Simulation summary

reaction Mo((CH3)3CN)2Cl2* → Mo((CH3)3CN)2Cl* + Cl* on Mo(110) precovered with 6.8 Cl per nm², 1.75 nm² of surface per periodic cell by RPBE//rev-vdW-DF2 (remark: an earlier saddle may be higher; the clean surface's value is doubtful) → change in transition-state energy from the clean surface, with both energies relative to the gas 3.73 eV
dissociation of adsorbed HCOOH into adsorbed HCOO and H on Ru(10-15) at an EtCp precoverage of 1.8 nm⁻², 1.69 nm² of surface per periodic cell by optB88-vdW//rev-vdW-DF2 (remark: the same calculation in rev-vdW-DF2 missed its lab check on clean surfaces' barriers; the clean surface's cell may differ in width) → change in transition-state energy from the clean surface, with both energies relative to the gas -0.06 eV
conversion of surface-bound N2H4 to surface-bound NH2NH and one H adatom on Ir(111) with acac preadsorbed at an areal density of 1.9 nm⁻², 1.61 nm² cell, acac: acetylacetonate by rev-vdW-DF2 (remark: this method missed its lab check on clean surfaces' barriers; the clean surface's cell may differ in width) → change in transition-state energy from the clean surface, with both energies relative to the gas 0.11 eV
RhH(PF3)4* → RhH(PF3)3* + PF3* on CO/Rh(111) (CO precoverage = 5.7 nm⁻²), 1.57 nm² of surface per periodic cell by rev-vdW-DF2 (remark: this method missed its lab check on clean surfaces' barriers; it binds differently on the clean surface; the clean surface's value is doubtful) → change in transition-state energy from the clean surface, with both energies relative to the gas 0.19 eV